DFT results

dehydrated amorphous SiO₂ with 1.4 free OH groups per nm² and strained, exposed Si atoms, methylsilane adsorbed, A = 1.45 nm² per cell / transition-state theory on HSE06-D3(BJ)//r2SCAN+rVV10 (remark: not checked against measurements; one patch of a glass that a learned potential made; the slab has a lower form) / Arrhenius activation energy for molecular desorption (250 °C) 0.41 eV / log10 of the molecular desorption rate constant in s⁻¹ at 150 °C 10.2 / log10 of the molecular desorption rate constant in s⁻¹ at 250 °C 11.2 / log10 of the molecular desorption rate constant in s⁻¹ at 350 °C 11.8 / log10 of the molecular desorption rate constant in s⁻¹ at 450 °C 12.2